Simulation summary

According to HSE06 on r2SCAN geometries, an O atom (bonded to 1 Ga and 2 Zn at 1.82 to 1.95 Å) in amorphous GaZnO_x (Ga/Zn = 2/1) (non-defective cell, melt-quench realization 8) (remark: such values missed their lab check; a learned potential made the glass) has a ¹⁷O NMR quadrupolar coupling parameter C_Q of 5.10 MHz.